Calculated properties

Compound & Space group & System & Functional & Result \\
\hline
BaNd₂NiO₅ & Immm & - & r²SCAN+U & E_form -3.00 eV/atom \\
Li₂Mn₂GaTe₅ & C2/m & - & r2SCAN meta-GGA & net magnetization 0.00 μB/atom \\
Na₂LiGa & Fm-3m & - & r2SCAN meta-GGA & E_form 0.04 eV/atom \\
Au₃Mo₂F₂₀ & P4/m & - & r²SCAN+U & ρ_calc 3.20 g/cc \\
OsInGa2 & P42/mnm & - & HSE06 hybrid DFT & calculated energy band gap 0.34 eV \\
KCuRu₂O₆ & C2/m & - & r²SCAN+rVV10 & site magnetic moment (max.) 0.61 μ_B; magnetization 0.00 T; absolute spin polarisation at the Fermi level 0.0 %; energetic preference for ferromagnetism over the lowest-lying alternative ordering -10 meV per magnetic atom \\
Fe₆ZnGa & P4/mmm & - & r2SCAN meta-GGA & site magnetic moment (max.) 2.72 μ_B; magnetization 1.82 T; absolute spin polarisation at the Fermi level 60 %; energetic preference for ferromagnetism over the lowest-lying alternative ordering 138 meV per magnetic atom \\
La₃Ge₃Br₂ & C2/m & - & DFT (PBE) & ρ_calc 5.92 g/cc; E_hull (compound itself excluded from the hull) -15 meV per atom; cohesive energy of the solid 4.58 eV/atom; total density of states (TDOS) at E_F 0.30 per eV per atom \\
ClOF3 & Cm & - & r²SCAN+rVV10 & E_form -0.57 eV/atom \\
CoBO₃ & R-3c & - & r²SCAN+U & average sound velocity v_m 6.23 km/s; maximum sound velocity over all directions 10.73 km/s; min. single-crystal sound speed (all directions) 5.00 km/s; longitudinal acoustic impedance of the polycrystalline aggregate 47.7 MRayl; Cahill's glass limit of the phonon thermal conductivity at room temperature 1.82 W/m·K \\
NaYI₂F₂ & Pmma & - & HSE06+D3 & calculated direct band gap 4.06 eV; ρ_calc 5.03 g/cc; E_hull (compound itself excluded from the hull) 53 meV per atom \\
VW₂CrB₆ & Amm2 & no spin & r2SCAN meta-GGA & compression modulus 324 GPa \\